First-principles data

With DFT (PBE), we obtain for the tantalum niobium vanadium nitride TaNb2VN4 [R3m, No. 160] (at 1.5 GPa) a density of states within about 0.2 eV of the Fermi energy of 0.605 states/eV per atom.

With PW91, we obtain for the strontium lutetium aluminum germanide SrLuAl4Ge4 [P2/m, No. 10] a density of states within about 0.2 eV of the Fermi energy of 0.210 states/eV per atom.